Simulation summary

CH3 adlayer on the Ru(10-15) surface, 1.35 nm² cell / RPBE//rev-vdW-DF2 / average adsorption energy per adsorbate at a coverage of 10.3 nm⁻² (negative if bound) -1.27 eV / average adsorption energy per adsorbate at a coverage of 11.1 nm⁻² (negative if bound) -1.19 eV
adlayer of iPr-dad on Al/Co-terminated CoAl(110), 1.6 nm² cell, iPr-dad: 1,4-diisopropyl-1,4-diazabutadiene / rev-vdW-DF2 (remark: not checked against measurements; at best metastable in rev-vdW-DF2; a forced packing, past saturation) / average adsorption energy per adsorbate at a coverage of 3.1 nm⁻² (negative if bound) -0.14 eV
NO-covered Sc/Si-terminated ScSi(010) (c < a < b setting), 1.16 nm² cell / optB88-vdW//rev-vdW-DF2 (remark: not checked against measurements; the surface itself rearranges; the program warned about an electronic state) / average adsorption energy per adsorbate at a coverage of 3.4 nm⁻² (negative if bound) -3.52 eV
P(CH3)3 overlayer on θ-CuAl2(001) with Al termination, 1.46 nm² cell / rev-vdW-DF2 (remark: not checked against measurements) / average adsorption energy per adsorbate at a coverage of 0.7 nm⁻² (negative if bound) -1.19 eV / average adsorption energy per adsorbate at a coverage of 1.4 nm⁻² (negative if bound) -1.14 eV / average adsorption energy per adsorbate at a coverage of 2.1 nm⁻² (negative if bound) -1.09 eV / average adsorption energy per adsorbate at a coverage of 2.7 nm⁻² (negative if bound) -1.05 eV
an adlayer of CH3 on Ni(111), 0.85 nm² cell / r2SCAN+rVV10//rev-vdW-DF2 (remark: not checked against measurements) / average adsorption energy per adsorbate at a coverage of 1.2 nm⁻² (negative if bound) -2.16 eV / average adsorption energy per adsorbate at a coverage of 3.5 nm⁻² (negative if bound) -2.14 eV / average adsorption energy per adsorbate at a coverage of 4.7 nm⁻² (negative if bound) -2.15 eV / average adsorption energy per adsorbate at a coverage of 5.9 nm⁻² (negative if bound) -2.05 eV / average adsorption energy per adsorbate at a coverage of 7.1 nm⁻² (negative if bound) -1.97 eV / average adsorption energy per adsorbate at a coverage of 8.3 nm⁻² (negative if bound) -1.92 eV
layer of adsorbed NO on Mo/Si-terminated tetragonal MoSi2(110), 1.25 nm² cell / optB88-vdW//rev-vdW-DF2 (remark: not checked against measurements) / average adsorption energy per adsorbate at a coverage of 2.4 nm⁻² (negative if bound) -2.98 eV / average adsorption energy per adsorbate at a coverage of 5.6 nm⁻² (negative if bound) -2.66 eV / average adsorption energy per adsorbate at a coverage of 8.0 nm⁻² (negative if bound) -2.44 eV / average adsorption energy per adsorbate at a coverage of 8.8 nm⁻² (negative if bound) -2.30 eV / average adsorption energy per adsorbate at a coverage of 9.6 nm⁻² (negative if bound) -2.17 eV
NH3 adlayer on Al-terminated RuAl(100), 1.07 nm² cell / RPBE//rev-vdW-DF2 (remark: not checked against measurements) / average adsorption energy per adsorbate at a coverage of 0.9 nm⁻² (negative if bound) -0.57 eV / average adsorption energy per adsorbate at a coverage of 3.7 nm⁻² (negative if bound) -0.45 eV
(110) facet of CoSi2, Co/Si-terminated, with adsorbed CH3, 1.21 nm² cell / rev-vdW-DF2 (remark: not checked against measurements; a forced packing, past saturation) / average adsorption energy per adsorbate at a coverage of 13.2 nm⁻² (negative if bound) -1.35 eV